Computed values

SrMgSn$_{2}$Cl$_{8}$ in P2/m, tin-119 Mössbauer spectra / r2SCAN+rVV10 / isomeric shift of Sn referred to CaSnO$_{3}$ or SnO$_{2}$ 4.41 mm/s / Sn quadrupole splitting -0.11 mm/s / principal EFG component V$_{zz}$ at the Sn site 1.21 ×10²¹ V/m² / tin electric field gradient (EFG) asymmetry parameter 0.80
KCaCuF$_{6}$ in Imma / r2SCAN / shortest Cu–F distance 1.87 Å / shortest Ca–F distance 2.20 Å / shortest K–F distance 2.78 Å